r²SCAN predicts that SnSi2Ge3 (#44) has an effective mass of electrons of 0.26 m0. r²SCAN+D4 gives CuNCO (#63) an effective mass of electrons of 0.58 m0. TASK gives AgAlSnTe4 (#82) an effective mass of electrons of 0.45 m0. GGA-PBEsol predicts that AgZn2I5 (#1) (remark: doubtful: it relaxed to a cell whose proportions differ from the given one's by over 8%) has an effective mass of electrons of 0.29 m0. GGA-PBEsol gives Cu2CdZrS2Se2 (#42) an effective mass of electrons of 0.73 m0. vdW-DF3-opt2 predicts that SrCd2F6 (#162) has an effective mass of electrons of 0.54 m0. r²SCAN predicts that MgZn3Te2SSe (Amm2) has an effective mass of electrons of 0.15 m0. r²SCAN predicts that In2Ga2P3Sb (#35) has an effective mass of electrons of 0.07 m0. TASK predicts that Ga2Hf2O7 (#12) has an effective mass of electrons of 0.50 m0. LDA predicts that Ga2Se2S (Cm) has an effective mass of electrons of 0.20 m0. r²SCAN gives YAgSe2 (#10) an effective mass of electrons of 0.57 m0. GGA-PBEsol gives MgBeSi2As4 (#82) an effective mass of electrons of 0.44 m0. GGA-PBEsol gives ZnAgVO4 (#82) an effective mass of electrons of 1.17 m0. PBEsol+D3(BJ) gives CaZn3O4 (#38) an effective mass of electrons of 0.24 m0. r²SCAN gives LiNaCl2 (#122) an effective mass of electrons of 0.49 m0. r²SCAN gives Cs2TaNbO6 (#38) an effective mass of electrons of 0.86 m0. r²SCAN+D3(BJ) gives LaGaO2S (#99) an effective mass of electrons of 0.25 m0. rev-vdW-DF2 gives Sn2Zn2S2TeSe (#6) an effective mass of electrons of 0.27 m0. r²SCAN+rVV10+SOC predicts that Na2PbGeS4 (#121) has an effective mass of electrons of 1.40 m0. GGA-PBEsol predicts that NaBTiO4 (#82) (remark: doubtful) has an effective mass of electrons of 4.66 m0. HSEsol predicts that In3GaSb4 (P-4m2) has an effective mass of electrons of 0.02 m0. GGA-PBEsol predicts that CsKS (#131) has an effective mass of electrons of 0.36 m0. HSE predicts that AgCuZnTiSe4 (#82) has an effective mass of electrons of 0.71 m0. r²SCAN+D3(BJ) predicts that Sr2OsO6 (#147) (remark: doubtful) has an effective mass of electrons of 1.02 m0.